compound  case  method  remark  result
I-covered Al(100) at a coverage of 3.1 I atoms/nm², starting from the clean surface  reaction HI(g) → I(surface) + 1/2 H2(g), lateral cell area of 1.27 nm²  RPBE//r2SCAN+rVV10  r2SCAN+rVV10 missed its lab check; a rebuilt layer, which a real surface needn't reach  mean reaction energy (from zero up to this coverage) -1.09 eV
AlN(0001), with three F for every four top Al atoms, after replacing 3.0 N per nm² by 3 F each  reaction N(surface) + 3 HF(g) → 3 F(surface) + NH3(g), lateral cell area of 1.00 nm²  (RPA+rSE)@PBEsol//r2SCAN+rVV10  not checked against measurements; a rebuilt layer, which a real surface needn't reach; the polar slab has an unscreened field  mean reaction energy (from zero up to this coverage) -4.65 eV
GaN(0001), with three F for every four top Ga atoms, after replacing 1.9 N per nm² by 3 F each  reaction N(surface) + 3 HF(g) → 3 F(surface) + NH3(g), lateral cell area of 1.05 nm²  rev-vdW-DF2//r2SCAN+rVV10  not checked against measurements; the polar slab has an unscreened field  mean reaction energy (from zero up to this coverage) -2.33 eV; mean reaction energy (from 1.0 per nm² up to this coverage) -1.99 eV
S-covered Cu(100) at a coverage of 7.9 S atoms/nm², starting from the clean surface  reaction 1/2 S2(g) → S(surface), lateral cell area of 1.01 nm²  RPBE//r2SCAN+rVV10  r2SCAN+rVV10 missed its lab check  mean reaction energy (from zero up to this coverage) -1.42 eV; mean reaction energy (from 3.9 per nm² up to this coverage) -0.81 eV
Br-covered Ag(111) at a coverage of 1.2 Br atoms/nm², starting from the clean surface  reaction 1/2 Br2(g) → Br(surface), lateral cell area of 0.86 nm²  r2SCAN+rVV10  this method missed its lab check  mean reaction energy (from zero up to this coverage) -1.96 eV
Ge(111) with one H on every top Ge atom after H→Br exchange of 7.2 per nm²  reaction H(surface) + HBr(g) → Br(surface) + H2(g), lateral cell area of 1.25 nm²  r2SCAN+rVV10  this method missed its lab check on metals  mean reaction energy (from zero up to this coverage) -0.80 eV; mean reaction energy (from 4.8 per nm² up to this coverage) -0.70 eV
TiO2-terminated tetragonal SrTiO3(001), initially bare, with 2.5 O per nm² each replaced by 2 Cl  reaction O(surface) + 2 HCl(g) → 2 Cl(surface) + H2O(g), lateral cell area of 1.21 nm²  HSE06//r2SCAN+rVV10  not checked against measurements  mean reaction energy (from zero up to this coverage) -1.70 eV; mean reaction energy (from 0.8 per nm² up to this coverage) -1.58 eV
clean GaAs(110) surface after uptake of 13.3 Cl atoms/nm²  reaction 1/2 Cl2(g) → Cl(surface), lateral cell area of 1.35 nm²  HSE06//r2SCAN+rVV10  r2SCAN+rVV10 missed its lab check on metals; a rebuilt layer, which a real surface needn't reach  mean reaction energy (from zero up to this coverage) -1.44 eV; mean reaction energy (from 11.8 per nm² up to this coverage) -1.25 eV
F-covered Nb(110) at a coverage of 13.0 F atoms/nm², starting from the clean surface  reaction F(g) → F(surface), lateral cell area of 0.92 nm²  r2SCAN+rVV10  this method missed its lab check  mean reaction energy (from zero up to this coverage) -6.00 eV
diamond(111), with one H on each top C atom, after replacing 9.1 H per nm² by F  reaction H(surface) + HF(g) → F(surface) + H2(g), lateral cell area of 0.88 nm²  HSE06//r2SCAN+rVV10  r2SCAN+rVV10 missed its lab check on metals  mean reaction energy (from zero up to this coverage) 1.03 eV; mean reaction energy (from 4.6 per nm² up to this coverage) 1.19 eV
initially bare rutile SnO2(110), after replacing 1.6 O per nm² by S  reaction O(surface) + H2S(g) → S(surface) + H2O(g), lateral cell area of 1.29 nm²  RPBE//r2SCAN+rVV10  not checked against measurements; sensitive to the slab's thickness  mean reaction energy (from zero up to this coverage) -0.51 eV; mean reaction energy (from 0.8 per nm² up to this coverage) -0.48 eV
initially bare cubic TaN(100), after replacing 7.8 N per nm² by 3 F each  reaction N(surface) + 3/2 F2(g) → 3 F(surface) + 1/2 N2(g), 0.77 nm² cell  r2SCAN+rVV10  not checked against measurements; a rebuilt layer, which a real surface needn't reach; r2SCAN+rVV10's magnetism here may be an artefact; the slab may be too thin; the starting surface has a lower form  mean reaction energy (from zero up to this coverage) -11.70 eV